Computed values

PBEsol predicts that PbSb2O6 [P-31m] (remark: doubtful: it includes the strain energy of another functional's geometry) has an E_f of -1.44 eV/atom.